- zircon-type hafnium silicate, manganese replacing hafnium, charge +1, spin 2, about Cs symmetry, nucleus: Mn with 6 O at 1.89 to 2.10 Å, part of the defect and with the most spin: PBEsol on HSE06 geometries (remark: not checked against measurements; the ground state is unsure) quadrupole coupling eQVzz/h of ⁵⁵Mn -32.4 MHz
- anatase titanium dioxide, manganese replacing titanium, charge -2, spin 5/2, about D2d symmetry, nucleus: Mn with 6 O at 2.05 to 2.19 Å, part of the defect and with the most spin: PBEsol on HSE06 geometries (remark: not checked against measurements) quadrupole coupling eQVzz/h of ⁵⁵Mn 10.4 MHz
- hexagonal gallium nitride, manganese–lithium complex (Mn$_{Ga}$–Li$_{Ga}$), charge +1, spin 1/2, about Cs symmetry, nucleus: Mn with 4 N at 1.72 to 1.83 Å, part of the defect and with the most spin: r²SCAN on HSE06 geometries (remark: not checked against measurements; the ground state is unsure; may not be the lowest state of this charge; may be spin-contaminated) quadrupole coupling eQVzz/h of ⁵⁵Mn 13.3 MHz